We ran DFT-PBEsol on Al2BGaNSb3 [Amm2] and found that its density of states within about 0.2 eV of the Fermi level is 0.213 states/eV per atom.
When CeCoFeGe2 [I-4m2] ((001) in-plane biaxial strain of +1%) is calculated with DFT-PBEsol (remark: doubtful), the density of states within about 0.2 eV of the Fermi level is 1.166 states/eV per atom.
We ran DFT-PBEsol on wurtzite zinc sulphide ([11-20] axis strained uniaxially by -2%) and found that its lattice constant a is 3.787 Å, its lattice constant c is 6.235 Å, its density is 4.239 g/cm³, its mean distance to the nearest neighbour is 2.311 Å, its shortest distance from S to its first shell of neighbours is 2.311 Å and its longest distance from S to its first shell of neighbours is 2.320 Å. In experiments on unstrained ZnS (wurtzite 2H, P63mc), the density is 4.09 g/cm³ (X-ray density). In experiments on unstrained ZnS (wurtzite, P63mc), a = 3.82, c = 6.25 Å.
When Ru2Ta3 [P4/mmm] ((100) in-plane biaxial strain of +1%) is calculated with DFT-PBEsol, the lattice constant c is 15.84 Å, the density is 15.53 g/cm³, the mean distance to the nearest neighbour is 2.738 Å, the shortest distance from Ru to its first shell of neighbours is 2.717 Å, the longest distance from Ru to its first shell of neighbours is 3.299 Å and the strain normal to the (100) plane is -1.808 %.
We ran SCAN on Mo3Se3Te5Ti [P3m1] (remark: doubtful: it includes the strain energy of another functional's geometry) and found that its formation energy is -0.51 eV per atom.
We ran SevenNet-0 (machine-learned potential) on NaPbZrNbO6 [F-43m] and found that its formation energy is -2.42 eV per atom.
When ordered Si0.5Ge0.5 [R-3m] (-1.5% biaxial strain in (11-20), no Poisson relaxation) is calculated with GFN1-xTB (tight binding), the lowest optical phonon at the zone centre (negative if imaginary) is 59.41 cm⁻¹.
We ran DFT-PBEsol on hexagonal Ta5Si3 [P63/mcm] (-1% biaxial strain in the (0001) plane) and found that its density of states within about 0.4 eV of the Fermi level is 0.607 states/eV per atom.
When Nb2P3Ta [Immm] is calculated with DFT-PBE, the density of states within about 0.2 eV of the Fermi level is 0.680 states/eV per atom.
We ran DFT (r2SCAN) on ordered Sn0.2Si0.8C [I-4m2] (remark: doubtful: it includes the strain energy of another functional's geometry) and found that its formation energy is -0.07 eV per atom.
We ran DFT (r2SCAN) on MnCoPt3Ni3 [P-4m2] and found that its net magnetic moment is 0.18 μB per atom.
We ran DFT-PBE on CrMoN2 [P-3m1] ((0001) in-plane biaxial strain of -1.5%) (remark: doubtful) and found that its lattice constant a is 2.753 Å, its lattice constant c is 5.441 Å, its density is 8.181 g/cm³, its mean distance to the nearest neighbour is 2.061 Å, its shortest distance from N to its first shell of neighbours is 2.028 Å and its longest distance from N to its first shell of neighbours is 2.159 Å.